Calculations on fluorite protactinium dioxide with GGA-PBEsol yield an intrinsic coherence length ξ_0 of 1147 nm, a λ × mean-squared phonon energy of 560 meV², a λ_L (clean limit) of 71 nm and a logarithmic average phonon frequency ω_log of 32.9 meV.